DFT results

With rev-vdW-DF2, we obtain for the reaction RuCp2* → Ru(Cp)* + (Cp)* on Ru(10-15) precovered with 11.8 H per nm² (slab area 1.69 × 10⁻¹⁴ cm² per cell) a ruthenium-carbon distance in the activated complex (bond being broken) of 2.79 angstrom, an imaginary frequency of the transition state (magnitude, rigid slab) of 73 1/cm, a transition-state net Bader charge of the adsorbate of -0.30 e and a ZPE correction to E_a,fwd of -0.01 eV.